1. Ge in Fd-3m, in shear on (001) along [100], other stresses relaxed: PBEsol (remark: the same calculation in r2SCAN missed its lab check) ideal shear strength τ$_{max}$ (first peak of true stress vs. strain) 8.45 GPa
2. InP in F-43m, in shear on (001) along [110], other stresses relaxed: RPBE (remark: the same calculation in r2SCAN missed its lab check) ideal shear strength τ$_{max}$ (first peak of true stress vs. strain) 8.19 GPa
3. cubic Au in Fm$\bar{3}$m, no. 225, in shear on (111) along [11-2], other stresses relaxed: PBEsol (remark: the same calculation in r2SCAN missed its lab check; so low a stress is rough, and there may be a later peak) ideal shear strength τ$_{max}$ (first peak of true stress vs. strain) 0.72 GPa
4. cubic Ni in Fm$\bar{3}$m, no. 225, in shear on (111) along [11-2], other stresses relaxed: r2SCAN (remark: the same calculation in PBEsol missed its lab check) ideal shear strength τ$_{max}$ (first peak of true stress vs. strain) 6.36 GPa
5. cubic RuAl in Pm$\bar{3}$m, no. 221, in shear on (112) along [11-1], other stresses relaxed: r2SCAN (remark: this method missed its lab check; run without spin, though a magnetic state lies lower at the highest stress; in r2SCAN an instability sets in before the peak) ideal shear strength τ$_{max}$ (first peak of true stress vs. strain) 21.4 GPa, theoretical strength as a fraction of the shear modulus (τ$_{th}$/μ) 0.208
6. cubic Pd in Fm$\bar{3}$m, no. 225, in shear on (111) along [1-10], other stresses relaxed: PBEsol (remark: the same calculation in r2SCAN missed its lab check) ideal shear strength τ$_{max}$ (first peak of true stress vs. strain) 2.84 GPa
7. GaN in P63mc, wurtzite structure, in shear on (0001) along [1-100], other stresses relaxed: RPBE (remark: the same calculation in r2SCAN missed its lab check) ideal shear strength τ$_{max}$ (first peak of true stress vs. strain) 18.8 GPa
8. Mo in Im-3m, under a constant hydrostatic pressure of 8 GPa, in shear on (112) along [-1-11], other stresses relaxed, stress and strain counted from the hydrostatic state: r2SCAN (remark: not checked against measurements) ideal shear strength τ$_{max}$ (first peak of true stress vs. strain) 17.7 GPa, engineering shear strain γ$_{m}$ corresponding to the stress maximum 17.5 %
9. cubic MgO in Fm$\bar{3}$m, no. 225, in shear on (110) along [001], other stresses relaxed: r2SCAN (remark: this method missed its lab check; in r2SCAN an instability sets in before the peak) ideal shear strength τ$_{max}$ (first peak of true stress vs. strain) 45.2 GPa, theoretical strength as a fraction of the shear modulus (τ$_{th}$/μ) 0.284
10. cubic TiN in Fm$\bar{3}$m, no. 225, under a constant hydrostatic tension of 2 GPa, in shear on (110) along [1-10], other stresses relaxed, stress and strain counted from the hydrostatic state: r2SCAN (remark: not checked against measurements; in r2SCAN an instability sets in before the peak) ideal shear strength τ$_{max}$ (first peak of true stress vs. strain) 29.2 GPa, engineering shear strain γ$_{m}$ corresponding to the stress maximum 21 %
11. tetragonal WSi$_{2}$ in I4/mmm, no. 139, C11b structure, under a constant hydrostatic pressure of 4 GPa, in shear on (110) along [1-11], other stresses relaxed, stress and strain counted from the hydrostatic state: r2SCAN (remark: not checked against measurements) ideal shear strength τ$_{max}$ (first peak of true stress vs. strain) 32.3 GPa, engineering shear strain γ$_{m}$ corresponding to the stress maximum 24.5 %
12. cubic Cu in Fm$\bar{3}$m, no. 225, in shear on (111) along [-1-12], other stresses relaxed: PBEsol (remark: the same calculation in r2SCAN missed its lab check; in r2SCAN an instability sets in before the peak) ideal shear strength τ$_{max}$ (first peak of true stress vs. strain) 10.6 GPa
13. GaAs in F-43m, in shear on (111) along [11-2], other stresses relaxed: HSE06 on r2SCAN geometries (remark: the same calculation in r2SCAN missed its lab check; a rough estimate, from a coarse k-mesh) theoretical strength in shear τ$_{th}$ (estimated at the strain of the r²SCAN stress peak) 7.05 GPa
14. rhombohedral LiNbO$_{3}$ in R3c, no. 161, LiNbO3-type structure, in shear on (11-20) along [1-100], other stresses relaxed: HSE06 on r2SCAN geometries (remark: the same calculation in r2SCAN missed its lab check) theoretical strength in shear τ$_{th}$ (estimated at the strain of the r²SCAN stress peak) 8.22 GPa
15. hexagonal Si$_{3}$N$_{4}$ in P6$_{3}$/m, no. 176, β-Si3N4-type structure, in shear on (01-10) along [0001], other stresses relaxed: HSE06 on r2SCAN geometries (remark: the same calculation in r2SCAN missed its lab check) theoretical strength in shear τ$_{th}$ (estimated at the strain of the r²SCAN stress peak) 21.2 GPa
16. hexagonal WC in P$\bar{6}$m2, no. 187, WC-type structure, in shear on (10-10) along [-12-10], other stresses relaxed: r2SCAN (remark: this method missed its lab check) ideal shear strength τ$_{max}$ (first peak of true stress vs. strain) 44.7 GPa, theoretical strength as a fraction of the shear modulus (τ$_{th}$/μ) 0.181
17. AlN in P63mc, wurtzite structure, in shear on (10-11) along [-12-10], other stresses relaxed: HSE06 on r2SCAN geometries (remark: the same calculation in r2SCAN missed its lab check) theoretical strength in shear τ$_{th}$ (estimated at the strain of the r²SCAN stress peak) 22.5 GPa
18. LiTaO3 in R3c, LiNbO3-type structure, in shear on (01-12) along [0-111], other stresses relaxed: r2SCAN (remark: this method missed its lab check) ideal shear strength τ$_{max}$ (first peak of true stress vs. strain) 13.9 GPa, theoretical strength as a fraction of the shear modulus (τ$_{th}$/μ) 0.159
19. cubic NbN in Fm$\bar{3}$m, no. 225, in shear on (001) along [110], other stresses relaxed: r2SCAN (remark: this method missed its lab check; in r2SCAN the structure is unstable, or nearly so, even before it's strained; another distortion may set in much earlier; earlier instabilities weren't tested) ideal shear strength τ$_{max}$ (first peak of true stress vs. strain) 29.3 GPa, theoretical strength as a fraction of the shear modulus (τ$_{th}$/μ) 0.447
20. cubic NiAl in Pm$\bar{3}$m, no. 221, in shear on (123) along [11-1], other stresses relaxed: PBEsol (remark: the same calculation in r2SCAN missed its lab check) ideal shear strength τ$_{max}$ (first peak of true stress vs. strain) 11.6 GPa
21. Al in Fm-3m, under a constant hydrostatic pressure of 8 GPa, in shear on (111) along [11-2], other stresses relaxed, stress and strain counted from the hydrostatic state: r2SCAN (remark: not checked against measurements; in r2SCAN an instability sets in before the peak) ideal shear strength τ$_{max}$ (first peak of true stress vs. strain) 5.22 GPa, engineering shear strain γ$_{m}$ corresponding to the stress maximum 17.5 %
22. Ir in Fm-3m, in shear on (111) along [1-10], other stresses relaxed: r2SCAN (remark: this method missed its lab check; in r2SCAN an instability sets in before the peak) ideal shear strength τ$_{max}$ (first peak of true stress vs. strain) 22.5 GPa, theoretical strength as a fraction of the shear modulus (τ$_{th}$/μ) 0.105
23. monoclinic HfO$_{2}$ in P2$_{1}$/c, no. 14, baddeleyite structure, axes a < b < c, β = 100°, in shear on (011) along [100], other stresses relaxed: PBEsol (remark: the same calculation in r2SCAN missed its lab check; the functionals may not fail in the same way) ideal shear strength τ$_{max}$ (first peak of true stress vs. strain) 12.8 GPa
24. cubic C in Fd$\bar{3}$m, no. 227, in shear on (111) along [1-10], other stresses relaxed: PBEsol (remark: the same calculation in r2SCAN missed its lab check) ideal shear strength τ$_{max}$ (first peak of true stress vs. strain) 102.1 GPa
25. hexagonal Ru in P6$_{3}$/mmc, no. 194, in shear on (10-10) along [0001], other stresses relaxed: r2SCAN (remark: this method missed its lab check) ideal shear strength τ$_{max}$ (first peak of true stress vs. strain) 19.1 GPa, theoretical strength as a fraction of the shear modulus (τ$_{th}$/μ) 0.096
26. cubic CaF$_{2}$ in Fm$\bar{3}$m, no. 225, fluorite-type structure, in shear on (111) along [11-2], other stresses relaxed: r2SCAN (remark: this method missed its lab check; in r2SCAN an instability sets in before the peak) ideal shear strength τ$_{max}$ (first peak of true stress vs. strain) 10.1 GPa, theoretical strength as a fraction of the shear modulus (τ$_{th}$/μ) 0.203
27. TaN in P-6m2, WC-type structure, in shear on (0001) along [2-1-10], other stresses relaxed: PBEsol (remark: the same calculation in r2SCAN missed its lab check; in r2SCAN an instability sets in before the peak) ideal shear strength τ$_{max}$ (first peak of true stress vs. strain) 39.6 GPa
28. cubic SrTiO$_{3}$ in Pm$\bar{3}$m, no. 221, cubic perovskite structure, in shear on (110) along [001], other stresses relaxed: HSE06 on r2SCAN geometries (remark: the same calculation in r2SCAN missed its lab check; in r2SCAN the structure is unstable, or nearly so, even before it's strained; another distortion may set in much earlier; earlier instabilities weren't tested) theoretical strength in shear τ$_{th}$ (estimated at the strain of the r²SCAN stress peak) 40.8 GPa
29. hexagonal ZnO in P6$_{3}$mc, no. 186, wurtzite structure, in shear on (0001) along [1-100], other stresses relaxed: RPBE (remark: the same calculation in r2SCAN missed its lab check) ideal shear strength τ$_{max}$ (first peak of true stress vs. strain) 8.33 GPa
30. monoclinic Ga$_{2}$O$_{3}$ in C2/m, no. 12, β-gallia-type structure, axes b < c < a, β = 104°, in shear on (100) along [001], other stresses relaxed: HSE06 on r2SCAN geometries (remark: the same calculation in r2SCAN missed its lab check) theoretical strength in shear τ$_{th}$ (estimated at the strain of the r²SCAN stress peak) 15.9 GPa